| formula | symmetry | theory | remark | Pugh's ductility index (B/G) | longitudinal wave speed cL [km/s] | transverse sound velocity [km/s] | average sound velocity [km/s] | Debye temperature TD [K] | minimum lattice thermal conductivity κ_min [W/(m K)] |
|---|---|---|---|---|---|---|---|---|---|
| Tl5Tb3 | Cmcm, no. 63 | r2SCAN meta-GGA | metallic, and in good metals electrons carry most of the heat | 2.52 | 2.85 | 1.45 | 1.62 | 162 | 0.36 |
| CoTi2O5 (cobalt dititanate) | Cmcm, no. 63 | r2SCAN+U | - | 2.67 | 8.15 | 4.07 | 4.57 | 603 | 1.8 |
| Ta3GeN | Cmcm, no. 63 | r2SCAN meta-GGA | metallic, and in good metals electrons carry most of the heat | 2.37 | 5.15 | 2.68 | 3.00 | 368 | 0.99 |
| TiZrCuO5 | P212121, no. 19 | r2SCAN meta-GGA | - | 2.37 | 6.80 | 3.54 | 3.96 | 528 | 1.6 |
| Al4AuPtBa2 | Amm2, no. 38 | r2SCAN meta-GGA | metallic, and in good metals electrons carry most of the heat | 1.88 | 3.92 | 2.18 | 2.43 | 248 | 0.54 |
| Ni5Te4 | I4/m, no. 87 | r2SCAN meta-GGA | metallic, and in good metals electrons carry most of the heat | 2.96 | 3.59 | 1.73 | 1.95 | 220 | 0.57 |
| Ba3Al2Bi4 | C2/c | r2SCAN+rVV10 | - | 2.65 | 2.68 | 1.34 | 1.50 | 133 | 0.26 |
| Sc3CNS | P-3m1, no. 164 | r2SCAN meta-GGA | metallic, and in good metals electrons carry most of the heat | 1.54 | 8.48 | 5.00 | 5.55 | 686 | 1.8 |
| SnLa4Se3 | I4/mmm, no. 139 | r2SCAN+rVV10 | metallic, and in good metals electrons carry most of the heat | 1.81 | 4.28 | 2.41 | 2.68 | 257 | 0.52 |
| MoWTeSe2S | P3m1, no. 156 | r2SCAN+rVV10 | - | 1.45 | 3.54 | 2.13 | 2.35 | 253 | 0.57 |
| La4InGe3 | Pmm2 | r2SCAN meta-GGA | metallic, and in good metals electrons carry most of the heat | 1.69 | 4.14 | 2.38 | 2.64 | 258 | 0.53 |
| Ag2F3 | C2/c, no. 15 | r2SCAN meta-GGA | - | 4.35 | 3.35 | 1.40 | 1.59 | 193 | 0.57 |
| Al2Fe2Mn2CrW | P-4m2, no. 115 | r2SCAN meta-GGA | metallic, and in good metals electrons carry most of the heat | 2.07 | 5.08 | 2.75 | 3.07 | 383 | 1.0 |
| Pd4Cu3SrO12 | Im-3, no. 204 | r2SCAN meta-GGA | metallic, and in good metals electrons carry most of the heat | 3.44 | 6.35 | 2.91 | 3.28 | 445 | 1.4 |
| Zr2Co3Ir | R-3m | r2SCAN meta-GGA | metallic, and in good metals electrons carry most of the heat | 2.36 | 5.17 | 2.69 | 3.01 | 364 | 0.97 |
| Y4Se7S | P1, no. 1 | r2SCAN meta-GGA | - | 1.78 | 4.80 | 2.72 | 3.03 | 318 | 0.71 |